| crystal | symmetry | theory | V0 (MLIP-relaxed structure) [Å^3/atom] | MLIP formation energy (MLIP-relaxed structures) [eV per atom] | MLIP energy above competing phases (MLIP-relaxed structures) [meV per atom] |
|---|---|---|---|---|---|
| La2I | P-3m1, trigonal | the learned potential PET-MAD, at its own relaxed structure and not DFT's | 37.45 | -0.771 | 30 |
| Zn2HfN2 | R-3m, rhombohedral | the learned potential PET-MAD, at its own relaxed structure and not DFT's | 15.28 | -0.752 | 198 |